TaNbV2Al2 (Imm2) by optB86b-vdW (remark: doubtful: it includes the strain energy of another functional's geometry) → TaVAl–NbVAl mixing energy (Imma endmembers as reference) 1.239 meV/atom